DFT results

Ta2MoN3 [P-6m2], (11-20) slab, film thickness 7.3 Å by HISS => density of states within about 0.2 eV of the Fermi level 0.235 states/eV per atom
Ni5As2 [Ibam], (010) slab, film thickness 11.2 Å by r²SCAN+rVV10 => work function 4.7 eV
HfTaCN [R-3m], (11-20) slab, film thickness 6.3 Å by HISS (remark: doubtful: it includes the strain energy of another functional's geometry) => surface energy 3.4 J/m2
AlB2P2As [I-4m2], (100) slab, film thickness 3.4 Å by DFT-HSE06 => electron affinity 3.6 eV
In3GaAl2P6 [Cm], neutral P-on-Al antisite (site 2 of 2), 36-atom cell, from the pure elements by DFT-HSE06 (remark: doubtful: it includes the strain energy of another functional's geometry) => formation energy 3.5 eV
Ti5Mo [P-1], (001) slab, film thickness 13.2 Å by DFT-PBEsol => work function 4.4 eV
IrRhGe4 [I41/amd], (110) slab, film thickness 6.2 Å by DFT-r2SCAN => mean distance to the nearest neighbour 2.501 Å, distance between the film's outermost nuclei 4.200 Å, shortest distance between two atoms 2.463 Å
AcBr2I [Cmcm], neutral bromine-site vacancy (V_Br), 24-atom supercell by rVV10 => net spin moment of the cell 1 μB, largest spin moment on one atom 0.093 μB